Within DFT (LDA), NaNO2 (sodium nitrite) (#44) (biaxial ε∥ = -1.2%, (100) plane) is found to have an energy difference ΔE with respect to the unstrained lattice of 0.966 meV per atom and a mean in-plane stress (negative in compression) of -0.991 GPa.
ZrSn3C4 (#215) (under uniaxial strain of +1.5% in the [001] direction, other dimensions fixed) was studied in DFT (PBEsol), where its energy difference ΔE with respect to the unstrained lattice equals 2.130 meV per atom and its uniaxial stress (tension positive) equals 2.843 GPa.
CdCl2 (cadmium chloride) (#166) (+1% [11-20] uniaxial strain) was studied in PET-OMat-S+D3(BJ) (machine-learned potential), where its energy difference ΔE with respect to the unstrained lattice equals 0.340 meV per atom and its uniaxial stress (tension positive) equals 0.419 GPa.
Within DFT (PBE), CdZn2O3 (#36) ((001) plane strained biaxially by +2%, remaining dimensions unchanged) (remark: doubtful) is found to have an energy difference ΔE with respect to the unstrained lattice of 8.025 meV per atom.
Within Stillinger-Weber (force field), Cd3ZnS3Se (#6) (under uniaxial strain of +2.25% in the [010] direction, other dimensions fixed) is found to have an energy difference ΔE with respect to the unstrained lattice of 4.493 meV per atom and a uniaxial stress (tension positive) of 2.594 GPa.
Within PET-MAD-S 1.6 (machine-learned potential), SnSi4C5 (#119) ((100) plane strained biaxially by +1.5%, remaining dimensions unchanged) is found to have an energy difference ΔE with respect to the unstrained lattice of 7.937 meV per atom and a mean in-plane stress (negative in compression) of 7.226 GPa.
Within DFT (LDA), CdZnTe2 (R3m) (-0.75% biaxial strain in the (0001) plane) is found to have an energy difference ΔE with respect to the unstrained lattice of 0.945 meV per atom and a mean in-plane stress (negative in compression) of -0.681 GPa.
Ru2PtNi (P4/mmm) (-1.2% uniaxial strain along [100]) was studied in PET-OMat-S (machine-learned potential), where its energy difference ΔE with respect to the unstrained lattice equals 1.548 meV per atom and its uniaxial stress (tension positive) equals -3.040 GPa.
rhombohedral lanthanum gallate (#167) (biaxial ε∥ = +1.5%, (0001) plane) was studied in PET-OMAD-S (machine-learned potential), where its energy difference ΔE with respect to the unstrained lattice equals 5.058 meV per atom and its mean in-plane stress (negative in compression) equals 3.906 GPa.
Within DFT (PBEsol), orthorhombic calcium titanate (#62) (+0.5% [001] uniaxial strain) is found to have an energy difference ΔE with respect to the unstrained lattice of 0.187 meV per atom and a uniaxial stress (tension positive) of 1.223 GPa.
Within DFT (PBE), a sheet of InSe (+0.5% biaxial strain in its plane) is found to have an energy difference ΔE with respect to the unstrained lattice of 0.117 meV per atom and a mean normal membrane stress (tension positive) of 0.316 N/m.
Within PET-OMat-S (machine-learned potential), Sr4MoFe3O12 (P4/mmm) (-3% uniaxial strain along [100]) is found to have an energy difference ΔE with respect to the unstrained lattice of 7.740 meV per atom and a uniaxial stress (tension positive) of -6.719 GPa.
Within MACE-MPA-0 (machine-learned potential), SnGeSi4 (#2) (-1.5% [010] uniaxial strain) is found to have an energy difference ΔE with respect to the unstrained lattice of 1.678 meV per atom and a uniaxial stress (tension positive) of -1.540 GPa.
cubic sodium sulfide ((001) plane strained biaxially by +1.6%, remaining dimensions unchanged) was studied in DFT (LDA), where its energy difference ΔE with respect to the unstrained lattice equals 2.668 meV per atom and its mean in-plane stress (negative in compression) equals 1.199 GPa.
Within DFT (LDA), Al2SeS (#187) (biaxial ε∥ = -3.6%, (0001) plane) is found to have an energy difference ΔE with respect to the unstrained lattice of 25.49 meV per atom and a mean in-plane stress (negative in compression) of -5.362 GPa.
Within SevenNet-0 (machine-learned potential), Hg2Mg3S4Se (#160) (biaxial ε∥ = -2%, (0001) plane) is found to have an energy difference ΔE with respect to the unstrained lattice of 4.969 meV per atom and a mean in-plane stress (negative in compression) of -1.613 GPa.
Within MACE-MPA-0 (machine-learned potential), Cd2PtZn (#123) (biaxial ε∥ = -3.6%, (001) plane) is found to have an energy difference ΔE with respect to the unstrained lattice of 13.64 meV per atom and a mean in-plane stress (negative in compression) of -3.023 GPa.
Within PBE+D4, Ga2NAs (#115) (under +0.75% shear between [001] and [110]) is found to have an energy difference ΔE with respect to the unstrained lattice of 0.029 meV per atom and a shear component of the stress tensor of 0.326 GPa.
Cu2Sb (P4/nmm) (-0.5% uniaxial strain along [110]) was studied in PET-OMAD-S (machine-learned potential), where its energy difference ΔE with respect to the unstrained lattice equals 0.101 meV per atom and its uniaxial stress (tension positive) equals -0.421 GPa.
LiCo2GaO4 (#12) (biaxial ε∥ = +1%, (001) plane) was studied in DFT (r2SCAN), where its energy difference ΔE with respect to the unstrained lattice equals 1.711 meV per atom and its mean in-plane stress (negative in compression) equals 2.658 GPa.
Within MACE-MPA-0 (machine-learned potential), Nb2AlC MAX phase (biaxial ε∥ = -1%, (11-20) plane) is found to have an energy difference ΔE with respect to the unstrained lattice of 2.540 meV per atom and a mean in-plane stress (negative in compression) of -2.753 GPa.
33R-silicon carbide (under uniaxial strain of +1% in the [1-100] direction, other dimensions fixed) was studied in DFT (PBE), where its energy difference ΔE with respect to the unstrained lattice equals 1.564 meV per atom and its uniaxial stress (tension positive) equals 4.740 GPa.
Within optB86b-vdW, Cd2HgS2Se (#156) (biaxial ε∥ = +1.6%, (0001) plane) is found to have an energy difference ΔE with respect to the unstrained lattice of 3.463 meV per atom and a mean in-plane stress (negative in compression) of 1.320 GPa.
Within PET-OMAD-S (machine-learned potential), MgZnO2 (#166) (+1% [1-100] uniaxial strain) is found to have an energy difference ΔE with respect to the unstrained lattice of 0.734 meV per atom and a uniaxial stress (tension positive) of 2.411 GPa.